Calculated properties

Compound & Space group & Theory & Remark & ΔE$_{f}$ [eV/atom] & experiment \\
\hline
Pd$_{3}$NiSi$_{2}$ & P-4m2, #115 & r2SCAN+rVV10 & - & -0.53 & - \\
Ru$_{5}$IrNi$_{3}$ & P31m, #157 & LDA & doubtful: it includes the strain energy of another functional's geometry & 0.14 & - \\
Ba$_{3}$In$_{2}$As$_{2}$P$_{2}$ & C2, #5 & MACE-MPA-0+D3(BJ) (machine-learned potential) & - & -0.82 & - \\
barium fluoride & P6$_{3}$/mmc, #194 & r2SCAN & - & -4.09 & BaF2 (Fm-3m): formation enthalpy = -1207.6 kJ/mol (298 K) \\
Sc2Ir3Ga & R-3m & LDA & doubtful: it includes the strain energy of another functional's geometry & -0.82 & - \\
tetragonal Cs2Rb2OIBr & I4mm, tetragonal & HSE06 & - & -1.48 & - \\
Be$_{3}$Hg$_{2}$ZnSe$_{6}$ & P3m1, #156 & revTPSS & doubtful: it includes the strain energy of another functional's geometry & -0.46 & - \\
hafnium disulfide & Pbcn, #60 & rSCAN & - & -1.73 & - \\
Pb$_{3}$CdSe$_{4}$ & R-3m, #166 & LDA & doubtful: it includes the strain energy of another functional's geometry & -0.55 & - \\
In$_{3}$NP$_{2}$ & P6$_{3}$mc, #186 & PBEsol+D3(BJ) & doubtful: it includes the strain energy of another functional's geometry & 0.03 & - \\
α-TiAu & - & PET-OMAD-S (machine-learned potential) & - & -0.48 & - \\
CsRb$_{2}$AsF$_{6}$ & R3, #146 & r2SCAN & - & -2.67 & - \\